With r²SCAN, we obtain for Ca8Bi3AsO2 (Amm2) an atomic volume of 25.8 Å3/atom.